DFT results

non-crystalline Ga2O3, Ga atom (neighbours O at 1.79, 1.83, 1.86 and 2.03 Å; nearest metal Ga at 3.07 Å; 2.4 Å from the defect) at interstitial H (charge +1; as a hydroxyl; nearest metals Ga at 2.4 Å, Ga at 2.4 Å, Ga at 2.6 Å, Ga at 2.7 Å and Ga at 3.4 Å) | HSE06 on r2SCAN geometries (remark: such values missed their lab check; a learned potential made the glass) | gallium-71 quadrupolar coupling C_Q: 33.3 MHz | asymmetry ηQ of the quadrupole coupling tensor: 0.13
In-Ga-Zn oxide (amorphous, 1:3:6 metal atomic ratio), Ga atom (bonded to 5 O; 3.42 Å from the defect) at an O vacancy holding two H (charge 0; as two H on metals; the missing O was bonded to 4 Zn; nearest metals Zn at 1.8 Å, Zn at 2.1 Å, Zn at 2.4 Å, Zn at 2.8 Å and Ga at 3.4 Å) | HSE06 on r2SCAN geometries (remark: such values missed their lab check; a learned potential made the glass) | gallium-71 quadrupolar coupling C_Q: -8.3 MHz
amorphous indium gallium oxide with an atomic In:Ga ratio of 1:1, Ga atom (bonded to 4 O; to 5 O without the defect; 2.23 Å from the defect) at an O vacancy (charge +2; the missing O was bonded to 1 In and 3 Ga; nearest metals Ga at 2.2 Å, Ga at 2.3 Å, Ga at 2.3 Å, In at 2.7 Å and Ga at 3.0 Å) | LAK on r2SCAN geometries (remark: such values missed their lab check; a learned potential made the glass) | gallium-71 quadrupolar coupling C_Q: -15.9 MHz
amorphous indium gallium oxide with an atomic In:Ga ratio of 1:5, Ga atom (bonded to 4 O; 3.00 Å from the defect) at interstitial H (charge +1; as a hydroxyl; nearest metals Ga at 2.3 Å, Ga at 2.5 Å, In at 2.5 Å, Ga at 2.6 Å and Ga at 3.0 Å) | HSE06 on r2SCAN geometries (remark: such values missed their lab check; a learned potential made the glass) | gallium-71 quadrupolar coupling C_Q: 17.9 MHz
In-Ga-Zn oxide (amorphous, 3:2:1 metal atomic ratio), Ga atom (neighbours O at 1.81, 1.85 and 1.93 Å; H at 1.66 Å; nearest metal In at 3.16 Å; 1.66 Å from the defect) at an O vacancy holding one H (charge +1; as H on metal; the missing O was bonded to 2 In, 1 Ga and 1 Zn; nearest metals Ga at 1.9 Å, Zn at 2.1 Å, In at 2.3 Å, In at 2.7 Å and In at 3.2 Å) | r2SCAN (remark: such values missed their lab check; a learned potential made the glass) | gallium-71 quadrupolar coupling C_Q: -17.5 MHz | asymmetry ηQ of the quadrupole coupling tensor: 0.73
amorphous In-Ga-Zn oxide (In:Ga:Zn = 5:1:6), Ga atom (bonded to 4 O; 3.39 Å from the defect) at interstitial H (charge +1; as a hydroxyl; nearest metals In at 2.6 Å, In at 2.7 Å, In at 2.7 Å, Zn at 2.9 Å and Ga at 2.9 Å) | LAK on r2SCAN geometries (remark: such values missed their lab check; a learned potential made the glass; includes a lasting rearrangement of the glass) | gallium-71 quadrupolar coupling C_Q: 10.5 MHz
amorphous indium gallium oxide with an atomic In:Ga ratio of 3:1, Ga atom (bonded to 4 O; 3.90 Å from the defect) at an O vacancy with one H 3.6 Å away (charge -1; as H on metal; the missing O was bonded to 3 In and 1 Ga; the metals nearest to the vacant site are Ga at 1.3 Å, In at 1.7 Å, In at 2.6 Å, In at 2.6 Å and In at 3.7 Å) | HSE06 on r2SCAN geometries (remark: such values missed their lab check; a learned potential made the glass; metals trap two of the electrons, and in HSE06 such forms are almost never as stable as charge +1) | gallium-71 quadrupolar coupling C_Q: -14.8 MHz
amorphous phase of InGaZnO4 (3 K/ps quench), Ga atom (bonded to 4 O; 3.40 Å from the defect) at an O vacancy holding one H (charge -1; as H on metal; the missing O was bonded to 1 In, 1 Ga and 2 Zn; nearest metals Zn at 1.3 Å, Ga at 1.9 Å, Zn at 1.9 Å, In at 2.6 Å and Ga at 3.2 Å) | LAK on r2SCAN geometries (remark: such values missed their lab check; a learned potential made the glass; it may ionize in a larger cell; metals trap two of the electrons, and in HSE06 such forms are almost never as stable as charge +1) | gallium-71 quadrupolar coupling C_Q: 10.6 MHz
amorphous gallium zinc oxide with an atomic Ga:Zn ratio of 1:1, Ga atom (bonded to 4 O at 1.82 to 1.90 Å), defect-free, quenched sample 5 | HSE06 on r2SCAN geometries (remark: such values missed their lab check; a learned potential made the glass) | gallium-71 quadrupolar coupling C_Q: 11.2 MHz
amorphous Ga-Zn oxide (Ga:Zn = 2:1), Ga atom (bonded to 4 O at 1.83 to 1.88 Å) (the lower in coupling of 2 such), defect-free, quenched sample 8 | HSE06 on r2SCAN geometries (remark: such values missed their lab check; a learned potential made the glass) | gallium-71 quadrupolar coupling C_Q: 10.1 MHz
amorphous gallium zinc oxide with an atomic Ga:Zn ratio of 1:2, Ga atom (bonded to 4 O; 2.75 Å from the defect) at an O vacancy with one H 3.9 Å away (charge -1; as H on metal; the missing O was bonded to 4 Zn; the metals nearest to the vacant site are Zn at 1.6 Å, Zn at 1.8 Å, Zn at 1.9 Å, Zn at 2.1 Å and Zn at 2.9 Å) | r2SCAN (remark: such values missed their lab check; a learned potential made the glass; it may ionize in a larger cell; metals trap two of the electrons, and in HSE06 such forms are almost never as stable as charge +1) | gallium-71 quadrupolar coupling C_Q: 11.0 MHz | asymmetry ηQ of the quadrupole coupling tensor: 0.36
In-Ga-Zn oxide (amorphous, 4:1:1 metal atomic ratio), Ga atom (bonded to 4 O; 3.99 Å from the defect) at an O vacancy holding two H (charge +2; as one H on metal and a hydroxyl; the missing O was bonded to 4 In; nearest metals In at 2.1 Å, In at 2.3 Å, In at 2.5 Å, In at 2.6 Å and Ga at 3.3 Å) | r2SCAN (remark: such values missed their lab check; a learned potential made the glass) | gallium-71 quadrupolar coupling C_Q: -7.0 MHz | asymmetry ηQ of the quadrupole coupling tensor: 0.86
amorphous gallium zinc oxide with an atomic Ga:Zn ratio of 5:1, Ga atom (bonded to 4 O; 3.33 Å from the defect) at an O vacancy (charge +2; the missing O was bonded to 3 Ga; nearest metals Ga at 2.0 Å, Ga at 2.1 Å, Ga at 2.7 Å, Ga at 2.9 Å and Ga at 3.3 Å) | r2SCAN (remark: such values missed their lab check; a learned potential made the glass; includes a lasting rearrangement of the glass) | gallium-71 quadrupolar coupling C_Q: 16.8 MHz | asymmetry ηQ of the quadrupole coupling tensor: 0.55
In-Ga-Zn oxide (amorphous, 2:1:3 metal atomic ratio), Ga atom (bonded to 4 O at 1.83 to 1.87 Å) (the higher in coupling of 2 such), defect-free, quenched sample 4 | r2SCAN (remark: such values missed their lab check; a learned potential made the glass) | gallium-71 quadrupolar coupling C_Q: 14.6 MHz | asymmetry ηQ of the quadrupole coupling tensor: 0.33
In-Ga-Zn oxide (amorphous, 3:1:2 metal atomic ratio), Ga atom (bonded to 4 O; 3.38 Å from the defect) at an O vacancy with one H 2.8 Å away (charge -1; as H on metal; the missing O was bonded to 2 In, 1 Ga and 1 Zn; the metals nearest to the vacant site are In at 1.5 Å, In at 2.1 Å, Zn at 2.2 Å, Ga at 2.2 Å and Ga at 3.4 Å) | HSE06 on r2SCAN geometries (remark: such values missed their lab check; a learned potential made the glass; metals trap two of the electrons, and in HSE06 such forms are almost never as stable as charge +1) | gallium-71 quadrupolar coupling C_Q: 23.5 MHz
In-Ga-Zn oxide (amorphous, 1:3:2 metal atomic ratio), Ga atom (bonded to 5 O; 3.72 Å from the defect) at an O vacancy (charge +2; the missing O was bonded to 1 In, 1 Ga and 2 Zn; nearest metals Ga at 1.9 Å, Zn at 2.3 Å, Zn at 2.3 Å, In at 2.8 Å and Zn at 3.4 Å) | HSE06 on r2SCAN geometries (remark: such values missed their lab check; a learned potential made the glass) | gallium-71 quadrupolar coupling C_Q: -13.2 MHz
amorphous In-Ga-Zn oxide (In:Ga:Zn = 1:4:1), Ga atom (bonded to 4 O at 1.81 to 1.86 Å), defect-free, quenched sample 8 | HSE06 on r2SCAN geometries (remark: such values missed their lab check; a learned potential made the glass) | gallium-71 quadrupolar coupling C_Q: 18.6 MHz
amorphous indium gallium oxide with an atomic In:Ga ratio of 1:2, Ga atom (bonded to 5 O at 1.89 to 2.13 Å), defect-free, quenched sample 5 | r2SCAN (remark: such values missed their lab check; a learned potential made the glass) | gallium-71 quadrupolar coupling C_Q: -13.8 MHz | asymmetry ηQ of the quadrupole coupling tensor: 0.75
amorphous In-Ga oxide (In:Ga = 2:1), Ga atom (neighbours O at 1.86, 1.88, 2.00 and 2.01 Å; H at 1.90 Å; nearest metal In at 3.17 Å; 1.9 Å from the defect) at an O vacancy holding one H (charge +1; as H on metal; the missing O was bonded to 2 In and 1 Ga; nearest metals Ga at 2.0 Å, In at 2.1 Å, In at 2.2 Å, In at 3.4 Å and In at 3.6 Å) | LAK on r2SCAN geometries (remark: such values missed their lab check; a learned potential made the glass; includes a lasting rearrangement of the glass; the sign means little, as η is near 1) | gallium-71 quadrupolar coupling C_Q: 10.9 MHz | asymmetry ηQ of the quadrupole coupling tensor: 0.98
In-Ga-Zn oxide (amorphous, 1:2:1 metal atomic ratio), Ga atom (neighbours O at 1.83, 1.92, 1.94 and 1.99 Å; H at 1.70 Å; nearest metal Ga at 2.97 Å; 1.7 Å from the defect) at an O vacancy holding two H (charge 0; as two H on metals; the missing O was bonded to 2 In, 1 Ga and 1 Zn; nearest metals Zn at 2.1 Å, In at 2.2 Å, Ga at 2.3 Å, In at 2.4 Å and In at 3.3 Å) | r2SCAN (remark: such values missed their lab check; a learned potential made the glass) | gallium-71 quadrupolar coupling C_Q: -21.6 MHz | asymmetry ηQ of the quadrupole coupling tensor: 0.69
In-Ga-Zn oxide (amorphous, 3:1:1 metal atomic ratio), Ga atom (bonded to 4 O; to 5 O without the defect; 3.91 Å from the defect) at an O vacancy (charge 0; the missing O was bonded to 2 In and 2 Zn; nearest metals In at 1.6 Å, In at 1.8 Å, Zn at 2.3 Å, Zn at 2.5 Å and Zn at 3.2 Å) | r2SCAN (remark: such values missed their lab check; a learned potential made the glass; includes a lasting rearrangement of the glass) | gallium-71 quadrupolar coupling C_Q: -26.9 MHz | asymmetry ηQ of the quadrupole coupling tensor: 0.34
amorphous Ga-Zn oxide (Ga:Zn = 1:5), Ga atom (bonded to 4 O at 1.82 to 1.88 Å), defect-free, quenched sample 4 | HSE06 on r2SCAN geometries (remark: such values missed their lab check; a learned potential made the glass) | gallium-71 quadrupolar coupling C_Q: 9.8 MHz
In-Ga-Zn oxide (amorphous, 1:1:2 metal atomic ratio), Ga atom (neighbours O at 1.91, 1.92, 1.96 and 1.98 Å; H at 1.66 Å; nearest metal Zn at 2.84 Å; 1.66 Å from the defect) at interstitial H (charge -1; as H on metal; nearest metals Ga at 1.7 Å, Zn at 1.8 Å, Zn at 2.3 Å, Ga at 2.4 Å and Ga at 3.5 Å) | HSE06 on r2SCAN geometries (remark: such values missed their lab check; a learned potential made the glass; usually not the lowest form at this charge) | gallium-71 quadrupolar coupling C_Q: 19.2 MHz | asymmetry ηQ of the quadrupole coupling tensor: 0.35
In-Ga-Zn oxide (amorphous, 2:3:1 metal atomic ratio), Ga atom (bonded to 5 O; 3.02 Å from the defect) at interstitial H (charge -1; as H on metal; nearest metals Ga at 1.7 Å, In at 1.9 Å, Ga at 2.8 Å, Ga at 3.0 Å and Ga at 3.0 Å) | LAK on r2SCAN geometries (remark: such values missed their lab check; a learned potential made the glass; usually not the lowest form at this charge) | gallium-71 quadrupolar coupling C_Q: -16.6 MHz